{"compound": "gas-phase abstraction Ti(N(CH3)2)2Cl2 + CH3 → Ti(N(CH3)2)2Cl + CH3Cl", "method": "transition-state theory with Eckart tunneling on PW6B95-D3(BJ)//ωB97X-D3(BJ)", "remark": "not checked against measurements", "log₁₀[k_∞(100 °C)/(cm³ molec⁻¹ s⁻¹)]": -23.2, "log₁₀[k_∞(200 °C)/(cm³ molec⁻¹ s⁻¹)]": -21.1, "log₁₀[k_∞(300 °C)/(cm³ molec⁻¹ s⁻¹)]": -19.8, "log₁₀[k_∞(400 °C)/(cm³ molec⁻¹ s⁻¹)]": -18.8}
{"compound": "the gas-phase protolysis Ni(CH2CHCH2)Cp + CH3CH(CH3)OH → Ni(CH3CH(CH3)O)Cp + CH3CHCH2", "method": "transition-state theory with Eckart tunneling on PBE0-D3(BJ)//ωB97X-D3(BJ)", "remark": "the same calculation in ωB97M-V missed its lab check on rates; needs a change of spin, so may be far slower; another path, which needs no crossing of spins, may set the rate", "triplet-channel log₁₀[k_∞(100 °C)/(cm³ molecule⁻¹ s⁻¹)]": -20.7, "triplet-channel log₁₀[k_∞(200 °C)/(cm³ molecule⁻¹ s⁻¹)]": -19.5, "triplet-channel log₁₀[k_∞(300 °C)/(cm³ molecule⁻¹ s⁻¹)]": -18.6, "triplet-channel log₁₀[k_∞(400 °C)/(cm³ molecule⁻¹ s⁻¹)]": -18.0}
{"compound": "the gas-phase ligand exchange AlH(CH3CH(CH3)O)(CH3) + SiH4 → AlH2(CH3CH(CH3)O) + SiH3CH3", "method": "transition-state theory with Eckart tunneling on CCSD(T)//ωB97X-D3(BJ)", "remark": "not checked against measurements", "log₁₀[k_∞(100 °C)/(cm³ molec⁻¹ s⁻¹)]": -30.6, "log₁₀[k_∞(200 °C)/(cm³ molec⁻¹ s⁻¹)]": -27.1, "log₁₀[k_∞(300 °C)/(cm³ molec⁻¹ s⁻¹)]": -24.8, "log₁₀[k_∞(400 °C)/(cm³ molec⁻¹ s⁻¹)]": -23.2}
{"compound": "CpMo(CO)2(allyl) + GeH4 → CpMo(CO)2H + GeH3CH2CHCH2 exchange in the gas phase", "method": "transition-state theory with Eckart tunneling on PW6B95-D3(BJ)//ωB97X-D3(BJ)", "remark": "not checked against measurements", "log₁₀[k_∞(100 °C)/(cm³ molec⁻¹ s⁻¹)]": -36.4, "log₁₀[k_∞(200 °C)/(cm³ molec⁻¹ s⁻¹)]": -31.5, "log₁₀[k_∞(300 °C)/(cm³ molec⁻¹ s⁻¹)]": -28.3, "log₁₀[k_∞(400 °C)/(cm³ molec⁻¹ s⁻¹)]": -26.1}
{"compound": "gas-phase protolysis TiCpCl3 + N2H4 → Ti(NH2NH)Cl3 + CpH", "method": "transition-state theory with Eckart tunneling on PBE0-D3(BJ)//ωB97X-D3(BJ)", "remark": "the same calculation in ωB97M-V missed its lab check on rates", "log₁₀[k_∞(100 °C)/(cm³ molec⁻¹ s⁻¹)]": -26.6, "log₁₀[k_∞(200 °C)/(cm³ molec⁻¹ s⁻¹)]": -24.4, "log₁₀[k_∞(300 °C)/(cm³ molec⁻¹ s⁻¹)]": -22.8, "log₁₀[k_∞(400 °C)/(cm³ molec⁻¹ s⁻¹)]": -21.7}
{"compound": "Mo(OH)2F4 + H2O → Mo(OH)3F3 + HF (gas-phase protonolysis)", "method": "transition-state theory with Eckart tunneling on PBE0-D3(BJ)//ωB97X-D3(BJ)", "remark": "the same calculation in ωB97M-V missed its lab check on rates", "log₁₀[k_∞(100 °C)/(cm³ molec⁻¹ s⁻¹)]": -21.2, "log₁₀[k_∞(200 °C)/(cm³ molec⁻¹ s⁻¹)]": -19.8, "log₁₀[k_∞(300 °C)/(cm³ molec⁻¹ s⁻¹)]": -18.8, "log₁₀[k_∞(400 °C)/(cm³ molec⁻¹ s⁻¹)]": -18.1}
{"compound": "SiHCl3 + HBr → SiHBrCl2 + HCl (gas-phase protonolysis)", "method": "transition-state theory with Eckart tunneling on ωB97M-V//ωB97X-D3(BJ)", "remark": "this method missed its lab check on rates", "log₁₀[k_∞(100 °C)/(cm³ molec⁻¹ s⁻¹)]": -35.2, "log₁₀[k_∞(200 °C)/(cm³ molec⁻¹ s⁻¹)]": -30.4, "log₁₀[k_∞(300 °C)/(cm³ molec⁻¹ s⁻¹)]": -27.3, "log₁₀[k_∞(400 °C)/(cm³ molec⁻¹ s⁻¹)]": -25.1}
{"compound": "the gas-phase oxidative addition Ru(CH2CHCH2)2 + CH4 → RuH(CH2CHCH2)2(CH3)", "method": "transition-state theory with Eckart tunneling on PBE0-D3(BJ)//ωB97X-D3(BJ)", "remark": "the same calculation in ωB97M-V missed its lab check on rates; may be far slower at low pressure", "log₁₀[k_∞(100 °C)/(cm³ molec⁻¹ s⁻¹)]": -16.8, "log₁₀[k_∞(200 °C)/(cm³ molec⁻¹ s⁻¹)]": -16.0, "log₁₀[k_∞(300 °C)/(cm³ molec⁻¹ s⁻¹)]": -15.5, "log₁₀[k_∞(400 °C)/(cm³ molec⁻¹ s⁻¹)]": -15.1}
{"compound": "gas-phase protolysis Ni(EtCp)2 + CH3OH → Ni(CH3O)(EtCp) + EtCpH", "system": "EtCpH: 1-ethylcyclopentadiene", "method": "transition-state theory with Eckart tunneling on PBE0-D3(BJ)//ωB97X-D3(BJ)", "remark": "the same calculation in ωB97M-V missed its lab check on rates", "log₁₀[k_∞(100 °C)/(cm³ molec⁻¹ s⁻¹)]": -25.9, "log₁₀[k_∞(200 °C)/(cm³ molec⁻¹ s⁻¹)]": -23.5, "log₁₀[k_∞(300 °C)/(cm³ molec⁻¹ s⁻¹)]": -22.0, "log₁₀[k_∞(400 °C)/(cm³ molec⁻¹ s⁻¹)]": -20.9}
{"compound": "gas-phase ligand transfer Hf(N(CH3)2)4 + SiH(CH3)3 -> HfH(N(CH3)2)3 + Si(CH3)3(N(CH3)2)", "method": "transition-state theory with Eckart tunneling on r2SCAN-D4//ωB97X-D3(BJ)", "remark": "not checked against measurements", "log₁₀[k_∞(100 °C)/(cm³ molec⁻¹ s⁻¹)]": -24.6, "log₁₀[k_∞(200 °C)/(cm³ molec⁻¹ s⁻¹)]": -23.0, "log₁₀[k_∞(300 °C)/(cm³ molec⁻¹ s⁻¹)]": -21.9, "log₁₀[k_∞(400 °C)/(cm³ molec⁻¹ s⁻¹)]": -21.0}
{"compound": "MoCl4 + CH3CH2OH → Mo(CH3CH2O)Cl3 + HCl (gas-phase protonolysis)", "method": "transition-state theory with Eckart tunneling on PW6B95-D3(BJ)//ωB97X-D3(BJ)", "remark": "the same calculation in ωB97M-V missed its lab check on rates; overstated, as the saddle lies below the reactants", "log₁₀[k_∞(100 °C)/(cm³ molec⁻¹ s⁻¹)]": -14.6, "log₁₀[k_∞(200 °C)/(cm³ molec⁻¹ s⁻¹)]": -14.5, "log₁₀[k_∞(300 °C)/(cm³ molec⁻¹ s⁻¹)]": -14.4, "log₁₀[k_∞(400 °C)/(cm³ molec⁻¹ s⁻¹)]": -14.3}
{"compound": "the gas-phase abstraction Ga(CH3)3 + O → Ga(CH2)(CH3)2 + OH", "method": "transition-state theory with Eckart tunneling on r2SCAN-D4//ωB97X-D3(BJ)", "remark": "in ωB97M-V at 300 °C it's limited by collisions, so only an upper bound; overstated, as the saddle lies below the reactants; the pair may be trapped as a complex", "log₁₀[k_∞(100 °C)/(cm³ molec⁻¹ s⁻¹)]": -9.2, "log₁₀[k_∞(200 °C)/(cm³ molec⁻¹ s⁻¹)]": -9.2, "log₁₀[k_∞(300 °C)/(cm³ molec⁻¹ s⁻¹)]": -9.1, "log₁₀[k_∞(400 °C)/(cm³ molec⁻¹ s⁻¹)]": -9.1}
{"compound": "gas-phase ligand-exchange reaction WOF4 + Al(C2H5)3 → WO(C2H5)F3 + Al(C2H5)2F", "method": "transition-state theory with Eckart tunneling on r2SCAN-D4//ωB97X-D3(BJ)", "remark": "not checked against measurements; overstated, as the saddle lies below the reactants", "log₁₀[k_∞(100 °C)/(cm³ molec⁻¹ s⁻¹)]": -10.6, "log₁₀[k_∞(200 °C)/(cm³ molec⁻¹ s⁻¹)]": -11.6, "log₁₀[k_∞(300 °C)/(cm³ molec⁻¹ s⁻¹)]": -12.2, "log₁₀[k_∞(400 °C)/(cm³ molec⁻¹ s⁻¹)]": -12.6}
{"compound": "the gas-phase oxygen transfer Rh(MeCp) + N2O → RhO(MeCp) + N2", "method": "transition-state theory with Eckart tunneling on PW6B95-D3(BJ)//ωB97X-D3(BJ)", "remark": "the same calculation in ωB97M-V missed its lab check on rates; needs a change of spin, so may be far slower; overstated, as the saddle lies below the reactants; a far lower saddle may exist", "triplet-channel log₁₀[k_∞(100 °C)/(cm³ molecule⁻¹ s⁻¹)]": -9.9, "triplet-channel log₁₀[k_∞(200 °C)/(cm³ molecule⁻¹ s⁻¹)]": -10.6, "triplet-channel log₁₀[k_∞(300 °C)/(cm³ molecule⁻¹ s⁻¹)]": -11.1, "triplet-channel log₁₀[k_∞(400 °C)/(cm³ molecule⁻¹ s⁻¹)]": -11.4}
{"compound": "gas-phase ligand-exchange reaction BBr3 + SiH2I2 → BBr2I + SiH2BrI", "method": "transition-state theory with Eckart tunneling on CCSD(T)//ωB97X-D3(BJ)", "remark": "not checked against measurements; its basis overbinds saddles with such heavy atoms, so the barrier is probably too low", "log₁₀[k_∞(100 °C)/(cm³ molec⁻¹ s⁻¹)]": -30.7, "log₁₀[k_∞(200 °C)/(cm³ molec⁻¹ s⁻¹)]": -27.5, "log₁₀[k_∞(300 °C)/(cm³ molec⁻¹ s⁻¹)]": -25.3, "log₁₀[k_∞(400 °C)/(cm³ molec⁻¹ s⁻¹)]": -23.8}
{"compound": "the gas-phase protolysis RuF5 + HBr → RuBrF4 + HF", "method": "transition-state theory with Eckart tunneling on ωB97M-V//ωB97X-D3(BJ)", "remark": "this method missed its lab check on rates; in ωB97M-V at 300 °C it's limited by collisions, so only an upper bound; overstated, as the saddle lies below the reactants", "log₁₀[k_∞(100 °C)/(cm³ molec⁻¹ s⁻¹)]": -9.5, "log₁₀[k_∞(200 °C)/(cm³ molec⁻¹ s⁻¹)]": -9.5, "log₁₀[k_∞(300 °C)/(cm³ molec⁻¹ s⁻¹)]": -9.5, "log₁₀[k_∞(400 °C)/(cm³ molec⁻¹ s⁻¹)]": -9.7}
{"compound": "gas-phase oxidative addition of H2S to Pt(CH3)2 to form PtH(CH3)2(SH)", "method": "transition-state theory with Eckart tunneling on PW6B95-D3(BJ)//ωB97X-D3(BJ)", "remark": "the same calculation in ωB97M-V missed its lab check on rates; overstated, as the saddle lies below the reactants; may be far slower at low pressure", "log₁₀[k_∞(100 °C)/(cm³ molec⁻¹ s⁻¹)]": -9.5, "log₁₀[k_∞(200 °C)/(cm³ molec⁻¹ s⁻¹)]": -9.9, "log₁₀[k_∞(300 °C)/(cm³ molec⁻¹ s⁻¹)]": -10.4, "log₁₀[k_∞(400 °C)/(cm³ molec⁻¹ s⁻¹)]": -10.7}
{"compound": "gas-phase ligand-exchange reaction GeCl4 + GeH4 → GeHCl3 + GeH3Cl", "method": "transition-state theory with Eckart tunneling on CCSD(T)//ωB97X-D3(BJ)", "remark": "not checked against measurements; its basis overbinds saddles with such heavy atoms, so the barrier is probably too low", "log₁₀[k_∞(100 °C)/(cm³ molec⁻¹ s⁻¹)]": -39.8, "log₁₀[k_∞(200 °C)/(cm³ molec⁻¹ s⁻¹)]": -34.1, "log₁₀[k_∞(300 °C)/(cm³ molec⁻¹ s⁻¹)]": -30.4, "log₁₀[k_∞(400 °C)/(cm³ molec⁻¹ s⁻¹)]": -27.7}
{"compound": "SiHCl2I + HI → SiCl2I2 + H2 (gas-phase protonolysis)", "method": "transition-state theory with Eckart tunneling on r2SCAN-D4//ωB97X-D3(BJ)", "remark": "the same calculation in ωB97M-V missed its lab check on rates", "log₁₀[k_∞(100 °C)/(cm³ molec⁻¹ s⁻¹)]": -35.9, "log₁₀[k_∞(200 °C)/(cm³ molec⁻¹ s⁻¹)]": -31.2, "log₁₀[k_∞(300 °C)/(cm³ molec⁻¹ s⁻¹)]": -28.0, "log₁₀[k_∞(400 °C)/(cm³ molec⁻¹ s⁻¹)]": -25.8}
{"compound": "the gas-phase ligand exchange HfH2F2 + SiH4 → HfH3F + SiH3F", "method": "transition-state theory with Eckart tunneling on CCSD(T)//ωB97X-D3(BJ)", "remark": "not checked against measurements; its basis overbinds saddles with such heavy atoms, so the barrier is probably too low", "log₁₀[k_∞(100 °C)/(cm³ molec⁻¹ s⁻¹)]": -28.2, "log₁₀[k_∞(200 °C)/(cm³ molec⁻¹ s⁻¹)]": -25.1, "log₁₀[k_∞(300 °C)/(cm³ molec⁻¹ s⁻¹)]": -23.0, "log₁₀[k_∞(400 °C)/(cm³ molec⁻¹ s⁻¹)]": -21.5}
{"compound": "gas-phase protolysis MoO2(acac)2 + CH3CH(CH3)OH → MoO2(CH3CH(CH3)O)(acac) + Hacac", "system": "Hacac: acetylacetone (enol), acac: acetylacetonate", "method": "transition-state theory with Eckart tunneling on ωB97M-V//ωB97X-D3(BJ)", "remark": "this method missed its lab check on rates; overstated, as the saddle lies below the reactants", "log₁₀[k_∞(100 °C)/(cm³ molec⁻¹ s⁻¹)]": -13.9, "log₁₀[k_∞(200 °C)/(cm³ molec⁻¹ s⁻¹)]": -14.4, "log₁₀[k_∞(300 °C)/(cm³ molec⁻¹ s⁻¹)]": -14.7, "log₁₀[k_∞(400 °C)/(cm³ molec⁻¹ s⁻¹)]": -14.8}
{"compound": "gas-phase insertion MoCp2Cl2 + SiH2 → Mo(SiH2Cl)Cp2Cl", "method": "transition-state theory with Eckart tunneling on ωB97M-V//ωB97X-D3(BJ)", "remark": "this method missed its lab check on rates; spin-contaminated; overstated, as the saddle lies below the reactants; may be far slower at low pressure", "log₁₀[k_∞(100 °C)/(cm³ molec⁻¹ s⁻¹)]": -11.8, "log₁₀[k_∞(200 °C)/(cm³ molec⁻¹ s⁻¹)]": -12.4, "log₁₀[k_∞(300 °C)/(cm³ molec⁻¹ s⁻¹)]": -12.8, "log₁₀[k_∞(400 °C)/(cm³ molec⁻¹ s⁻¹)]": -13.0}
{"compound": "vapor-phase abstraction reaction of Ti(CH3)Cl3 with hydrogen atoms producing Ti(CH2)Cl3 and H2", "method": "transition-state theory with Eckart tunneling on CCSD(T)//ωB97X-D3(BJ)", "remark": "not checked against measurements; its basis overbinds saddles with such heavy atoms, so the barrier is probably too low", "log₁₀[k_∞(100 °C)/(cm³ molec⁻¹ s⁻¹)]": -14.5, "log₁₀[k_∞(200 °C)/(cm³ molec⁻¹ s⁻¹)]": -13.8, "log₁₀[k_∞(300 °C)/(cm³ molec⁻¹ s⁻¹)]": -13.2, "log₁₀[k_∞(400 °C)/(cm³ molec⁻¹ s⁻¹)]": -12.8}
{"compound": "the gas-phase protolysis Ni(EtCp)2 + HCOOH → Ni(EtCp)(HCOO) + EtCpH", "system": "EtCpH: 1-ethylcyclopentadiene", "method": "transition-state theory with Eckart tunneling on PBE0-D3(BJ)//ωB97X-D3(BJ)", "remark": "the same calculation in ωB97M-V missed its lab check on rates", "log₁₀[k_∞(100 °C)/(cm³ molec⁻¹ s⁻¹)]": -21.7, "log₁₀[k_∞(200 °C)/(cm³ molec⁻¹ s⁻¹)]": -20.3, "log₁₀[k_∞(300 °C)/(cm³ molec⁻¹ s⁻¹)]": -19.4, "log₁₀[k_∞(400 °C)/(cm³ molec⁻¹ s⁻¹)]": -18.7}